When thermal ALD of Ir on Ir(111) from IrH(CO)4, then NH3, then H2 (doses: 10 Pa for 2 s then 100 Pa for 10 s then 100 Pa for 10 s, with 5 s purges) is calculated with a mean-field microkinetic model on rev-vdW-DF2 (worse than guessing on published processes) (remark: this model missed its lab check; the model has no sink for the precursor's carbon, so any that stays limits growth; unlimited, CVD-like growth from an endless supply of gas, with solid C favoured), the net growth per cycle of iridium at a deposition temperature of 100 °C is 4.7 atoms/nm², the net growth per cycle of iridium at a deposition temperature of 200 °C is 1800 atoms/nm² and the net growth per cycle of iridium at a deposition temperature of 300 °C is 120000 atoms/nm².